{"formula": "Mg_Hf near the a-HfO₂/a-InGaZn₄O₇ interface", "case": "0.7 Å into the amorphous HfO2 from interface 1, at a site bonded to 5 O", "xc": "HSE06", "remark": "one site in one model; involves a charge at which the stack's own anions bond to each other; not converged with the cell's size; this method missed its lab check", "Et − Ev (+2/0), a-InGaZn₄O₇ [eV]": 1.50, "(+2/0) charge transition level below the CBM of amorphous InGaZn₄O₇ [eV]": 0.98, "Et − Ev (+2/0), a-HfO₂ [eV]": 1.22, "(+2/0) charge transition level below the CBM of amorphous HfO₂ [eV]": 4.33, "Et − Ev (0/-2), a-InGaZn₄O₇ [eV]": 1.70, "(0/-2) charge transition level below the CBM of amorphous InGaZn₄O₇ [eV]": 0.78}